First-principles data

transition-state theory on ωB97M-V//r2SCAN+rVV10 predicts that the reaction [C4H10O2Si]H* + Hf(NMe2)4 → [C4H10O2Si]Hf(NMe2)3* + HNMe2 (Hf(NMe2)4 = tetrakis(dimethylamido)hafnium) at a full inhibitor layer of butyltrihydroxysilane (bound by Si(nBu)(OH)3 + H* → SiC4H11O2* + H2O; 2.8 per nm²) on amorphous SiO$_{2}$ surface with an OH density of 4.1 nm⁻² (1.45 nm² supercell, gas pressure 10 Pa) (remark: not checked against measurements; an upper limit; one patch of a glass that a learned potential made; the slab has a lower form; with estimated vibrations) has an E$_{a}$,des of the gaseous product at 250 °C (Arrhenius) of 0.68 eV, a common logarithm of k$_{des}$ in s⁻¹ for the volatile product at 250 °C of 10.2 and a decadic logarithm of the reaction probability per incident molecule at 250 °C of 0.0.
transition-state theory on HSE06-D3(BJ)//r2SCAN+rVV10 gives the reaction O-H* + Hf(MeCp)2Me2 → O-Hf(MeCp)2Me* + CH4 (Hf(MeCp)2Me2 = dimethylbis(methylcyclopentadienyl)hafnium) at a full inhibitor layer of (dimethylamino)trimethylsilane (bound by SiMe3(NMe2) + H* → SiC3H9* + C2H7N; 2.5 per nm²) on amorphous HfO$_{2}$ surface with an OH density of 6.7 nm⁻² (1.19 nm² supercell, gas pressure 10 Pa) (remark: not checked against measurements; a surface atom is drawn up, over an unknown barrier; one patch of a glass that a learned potential made; with estimated vibrations) an E$_{a}$,des of the gaseous product at 250 °C (Arrhenius) of 0.15 eV and a common logarithm of k$_{des}$ in s⁻¹ for the volatile product at 250 °C of 11.5.
transition-state theory on r2SCAN+rVV10 predicts that the reaction N-H* + SiMe3(NMe2) → N-SiMe3* + HNMe2 (SiMe3(NMe2) = (dimethylamino)trimethylsilane) on a-Si$_{3}$N$_{4}$ surface bearing 4.3 NH$_{2}$ groups and 4.3 NH groups per nm² (1.16 nm² supercell, gas pressure 10 Pa) (remark: not checked against measurements; its edge-sharing tetrahedra may be unusually reactive; one patch of a glass that a learned potential made; the slab has a lower form) has an E$_{a}$,des of the gaseous product at 250 °C (Arrhenius) of 0.39 eV, a log10(ν$_{des}$ / s⁻¹) of the gaseous product at 250 °C of 16.0 and a common logarithm of k$_{des}$ in s⁻¹ for the volatile product at 250 °C of 12.3.